crystal; space group; system; functional; remark; top zone-centre optical mode [cm⁻¹]
rhombohedral CaHOF; R3m; +0.8% equibiaxial strain in (0001); SevenNet-l3i5 (machine-learned potential); without LO-TO splitting; 3512